{"formula": "amorphous InGaZnO₄ quenched at 270 K/ps", "case": "Ga atom (neighbours O at 1.83, 1.86 and 1.86 Å; H at 1.63 Å; nearest metal Zn at 2.90 Å; 1.63 Å from the defect) at an O vacancy holding one H (charge +1; as H on metal; the missing O was bonded to 2 In, 1 Ga and 1 Zn; nearest metals Ga at 1.8 Å, In at 2.2 Å, In at 2.3 Å, Zn at 2.4 Å and In at 3.6 Å)", "xc": "LAK ΔSCF on r2SCAN geometries", "remark": "not checked against measurements; a learned potential made the glass; without the cell's charged background, about 0.2 eV higher per unit of positive charge", "Ga 2p core-level binding energy shift relative to the Ga average in the defect-free film [eV]": 0.15}
{"formula": "Si₃₆N₂₂C₂₈H₅₄ model of a-SiCN:H at 39 at% H", "case": "reaction Si-H + HBr → Si-Br + H2 of one molecule with one Si-H bond, at one 1.47 Å bond picked as typical, with the attacked Si bonded to 1 H and 3 N, and the leaving H to 1 Si, in the product", "xc": "r2SCAN+rVV10", "remark": "the glass is a bond-switching model", "Bader charge on Si at the site of attack [e]": 2.98, "Bader charge on the Br atom of the molecule [e]": -0.70}
{"formula": "gas-phase electron-impact dissociative ionization AlOBr + e⁻ → Br⁺ + AlO + 2e⁻", "xc": "PBE0-D3(BJ)//ωB97X-D3(BJ)", "remark": "not checked against measurements", "thermodynamic threshold energy at 0 K [eV]": 15.39}
{"formula": "densified amorphous SiO2", "case": "reaction Si-O + HF → Si-F + H-O of one molecule with one Si-O bond, at one 1.65 Å bond picked for a low transition state, with the attacked Si bonded to 4 O, and the leaving O to 2 Si at an angle of 124° to the bond, at the transition state", "xc": "r2SCAN+rVV10", "remark": "the glass is a bond-switching model", "imaginary frequency ν‡ with the rest of the glass network frozen [cm⁻¹]": 368, "distance between the attacked Si and the leaving O [Å]": 1.78, "Si···F separation of the attacked centre and the guest molecule's F [Å]": 1.96, "interatomic distance between the reacting molecule's F and the migrating H [Å]": 1.10, "distance between the leaving O and the transferred H [Å]": 1.27}
{"formula": "ZnEt2 adsorbed on Ru(0001), with a quarter layer of O in hcp hollows (2×2)", "case": "coverage 0.57 per nm², intact", "xc": "r2SCAN+rVV10", "remark": "at best metastable, as a reacted form is lower in r2SCAN+rVV10", "shortest Zn-Ru bond length between adsorbate and surface [Å]": 2.95, "shortest H-Ru bond length between adsorbate and surface [Å]": 1.93, "largest change in carbon-hydrogen bond length on adsorption [Å]": 0.044, "largest change in zinc-carbon bond length on adsorption [Å]": 0.039, "largest change in C–C bond distance upon adsorption [Å]": -0.015}
{"formula": "1L-MoS₂", "case": "one impact of a neutral 25 eV Ar atom, incident along the normal, on a line that passes 0.98 Å from S at the top and 1.12 Å from Mo 1.6 Å below the top, slab at 0 K, at the moment of the greatest force on the projectile", "xc": "PBEsol on r2SCAN geometries", "remark": "not checked against measurements; one trajectory, not a mean", "E_pot − E_pot(slab at rest, projectile at ∞) [eV]": 10.12}
{"formula": "amorphous HfO2 between W(110) electrodes", "case": "model's 4 Hf atoms bonded to eight O in the amorphous HfO2 in a stack", "xc": "PBEsol on r2SCAN geometries", "remark": "atoms' shifts narrowly missed their lab check; one small model of the interface; the stack has a lower, rebuilt form; the shift's zero is unsure by a few tenths of an eV; the frozen core made Hf's shifts 21% too large in test molecules", "average initial-state Hf 4f binding energy minus the mean value in the amorphous HfO₂ layer 3–5.5 Å from the metal [eV]": 0.02, "lowest Hf 4f binding energy shift in the initial-state approximation, relative to the average binding energy in amorphous HfO₂ at 3–5.5 Å from the metal [eV]": -0.18, "highest hafnium 4f core-level binding-energy shift (initial state) from the average over the amorphous HfO₂ region 3 to 5.5 Å from the metal [eV]": 0.23}
{"formula": "untwisted (0°) bilayer InSe under in-plane interlayer translation from AbbA BccB to AbbA CaaC", "case": "vertical pressure Pz = 1 GPa, site labels in bottom-up order, uppercase anions", "xc": "optB86b-vdW", "remark": "not checked against measurements; sensitive to the choice of valence shells", "γDW (shear, Frenkel-Kontorova) [eV/nm]": 0.802, "tensile DW energy (FK model) [eV/nm]": 1.331, "tensile soliton width (Frenkel-Kontorova model) [nm]": 4.41}